First-principles data

- amorphous SiO2 with 4.1 OH groups/nm², surface Si atom (bonded to H and 3 O; 1.2 Å below the adsorbate-free surface's top heavy atom) beside reacted AlHMe2 (split into C2H6Al (on O) and H (on Si)), coverage 0.69 per nm²: r²SCAN+rVV10 (remark: one small patch, and a learned potential made the glass; the surface is metastable, as it has a lower form; other products may be lower) bond length Si-H 1.47 Å, shortest bond length Si-O 1.60 Å, longest bond length Si-O 1.65 Å
- amorphous InGaZnO4 cooled from the melt at 270 K/ps, O atom (bonded to 1 In and 2 Ga; 3.42 Å from the defect) at interstitial H (charge -1; as a hydroxyl; nearest metals Zn at 2.6 Å, Zn at 2.7 Å, Zn at 2.8 Å, In at 2.9 Å and In at 3.3 Å): r2SCAN (remark: not checked against measurements; a learned potential made the glass; metals trap two of the electrons, and in HSE06 such forms are almost never as stable as charge +1; includes a lasting rearrangement of the glass; without the cell's charged background, about 0.2 eV higher per unit of positive charge; with the core hole its sign may differ) initial-state O 1s binding-energy shift (relative to its element's mean in the defect-free film) -0.27 eV, initial-state O 1s binding-energy shift (relative to the same atom without the defect) -0.07 eV
- interstitial N at the coincidence interface of Al3Sc(111) with N-terminated WC-type TaN(0001), one solute atom per 0.87 nm², matched at 1:4 surface cells, rotated by 0°, TaN strained by -1.6% and -1.6%: RPBE (remark: not checked against measurements; an idealized interface, with no sites tried inside the TaN) segregation energy from an interstitial site in bulk Al3Sc (negative if bound) (most stable site) -0.28 eV
- one Pd atom on suspended single-layer 1H-TaS2 containing one Ta vacancy, at its deepest site: rev-vdW-DF2 distance from the sheet's mid-plane 0.00 Å, Bader charge of Pd 0.30 e, Hirshfeld moment of Pd 0.00 μB, net spin moment 0 μB, shortest Pd-S distance 2.45 Å
- OH-terminated m-HfO2(-111) (terminal OH: 2.3 nm⁻², bridging OH: 2.3 nm⁻²), Hf atom (bonded to 4 N and C, and to 2 O of the surface) of intact adsorbed Hf(NEtMe)4, coverage 0.76 per nm²: r²SCAN on r²SCAN+rVV10 geometries Bader charge of Hf (ground state) 2.47 e, Bader charge of Hf (with the core hole, counting its charge) 2.45 e, adsorbate's gain of Bader electrons with the core hole (which overstates the charge transfer) 0.28
- amorphous In-Ga-Zn oxide (In:Ga:Zn = 1:3:2), O atom (bonded to 3 Ga; 3.01 Å from the defect) at an O vacancy (charge +2; the missing O was bonded to 1 Ga and 2 Zn; nearest metals Zn at 2.4 Å, Zn at 2.6 Å, Ga at 2.8 Å, Ga at 3.4 Å and Ga at 3.4 Å): r2SCAN (remark: such values missed their lab check; a learned potential made the glass) quadrupole coupling C_Q of ¹⁷O 6.24 MHz, field-gradient asymmetry η 0.35
- a Si dangling bond (backed by two O and one Si) near the interface of SiO2 on Si0.75Ge0.25(110) strained to Si, 1.4 Å into the amorphous SiO2 from interface 1, total charge 0, reaction: Si• + NH3 → Si-NH2 + H: RPBE (remark: one path at one site in one model; the released atom ends up bonded, not free; an end point may not be fully relaxed; not checked against measurements) energy of the initial state relative to the neutral dangling bond alone and NH3 in the gas 1.03 eV
- gas-phase reaction InMe2(CF3) → InMe2 + CF3: ωB97M-V//PBE0-D3(BJ) (remark: not checked against measurements) bond dissociation enthalpy at 298 K 281.0 kJ/mol, Gibbs energy of reaction at 298 K and 1 bar 235 kJ/mol, Gibbs energy of reaction at 500 K and 1 bar 202 kJ/mol, Gibbs energy of reaction at 700 K and 1 bar 170 kJ/mol
- α-Al2O3 (space group R-3c), substitutional gallium on the aluminum site (Ga_Al), charge +1, spin 1/2, about C1 symmetry, nucleus: Al with 6 O at 1.84 to 1.96 Å, 1.93 Å from the atom with the most spin: HSE06 (remark: the isotropic part lacks core polarization) principal ²⁷Al hyperfine value (smallest in size) -11.4 MHz, principal ²⁷Al hyperfine value (middle in size) -13.9 MHz, principal ²⁷Al hyperfine value (largest in size) -14.0 MHz
- BH2 adsorbed on Rh(211): rev-vdW-DF2 (remark: this method missed its lab check) formation energy (against BH3(g) and H2(g)) -2.59 eV
- RuSi (space group Pm-3m), free-standing 0.56 nm diameter [111] nanowire, 10 atoms per repeat, as Ru5Si5: r2SCAN (remark: magnetic here, unlike the bulk, perhaps spuriously) largest atomic magnetic moment 0.33 μB, lowest atomic magnetic moment (negative if opposed to the largest) -0.02 μB, net sum of the atomic magnetic moments (per 10-atom cell) 1.14 μB
- HF adsorbed on the Si-terminated TaSi2(10-12) surface: detailed balance with unit sticking on rev-vdW-DF2 (remark: this method missed its lab check on binding energies) log10 of the desorption rate constant in s⁻¹ (200 °C) 11.7, log10 of the desorption rate constant in s⁻¹ (300 °C) 12.0, log10 of the desorption rate constant in s⁻¹ (400 °C) 12.1